Calculated properties

| Compound | Space group | Case | Theory | Remark | Binding energy (positive if they attract) (Mg_Hf(0) + H_i(+1) → Mg_Hf–H_i(+1)) [eV] |
|---|---|---|---|---|---|
| monoclinic hafnia | P21/c | hydrogen–magnesium complex (H_i–Mg_Hf) | r²SCAN | the host may rearrange around Mg_Hf–H_i(+1) | 0.45 |